{"formula": "Cs4Te2Se3S (1 1 1) surface", "sg": "#6", "xc": "r2SCAN+rVV10", "surface energy [J/m2]": 0.31}
{"formula": "V4TiC5", "sg": "#166", "case": "spin-orbit: if heavy", "xc": "isotropic Eliashberg theory in r2SCAN", "superconducting temperature by isotropic Eliashberg theory [K]": 9.9}
{"formula": "RbNbS2", "sg": "P-6m2", "case": "wavelength: 850, thickness: 1500, diameter: 20, bias: 2, gap: HSE06, bands: hse06", "xc": "HSE06, with r2SCAN's spin-orbit correction", "calculated band gap in the photodiode [eV]": 0.99}
{"formula": "Ti4N3", "sg": "Cmmm", "xc": "PBEsol", "logarithmic mean energy of the phonons that couple [meV]": 35.8, "London penetration depth without defects [nm]": 57, "coherence length without defects [nm]": 512, "spread of the superconducting gap over the Fermi surface [%]": 92, "product of λ and the phonons' mean square energy [meV²]": 839}